Simulation summary

- Cu [Fm-3m], W-O pair (W on Cu's site and interstitial O), 108-site supercell, 1.90 Å apart, sharing 4 host neighbours, O beside 5 Cu: DFT-r2SCAN shortest O-Cu distance 1.98 Å